Calculations on fcc Cu (biaxially strained by +1.5% in the (110) plane, cell otherwise fixed) with PET-OMat-S (machine-learned potential) yield an E_strained − E_unstrained of 5.207 meV/atom and a ⟨σ∥⟩ (tension positive) of 4.506 GPa.
With r2SCAN, we obtain for NbLaBa2O6 [C2/m] (uniaxial strain ∥ [100]: +2%, transverse dimensions constant) an E_strained − E_unstrained of 4.172 meV/atom and a uniaxial tensile stress (negative in compression) of 3.999 GPa.
Calculations on TiGeO4 [I-4m2] (-1% equibiaxial strain in (001)) with PBEsol yield an E_strained − E_unstrained of 2.105 meV/atom and a ⟨σ∥⟩ (tension positive) of -2.986 GPa.
Calculations on Al2GaBN4 [I-4] (-2% equibiaxial strain in (001)) with PET-MAD-S 1.6 (machine-learned potential) yield an E_strained − E_unstrained of 8.856 meV/atom and a ⟨σ∥⟩ (tension positive) of -7.834 GPa.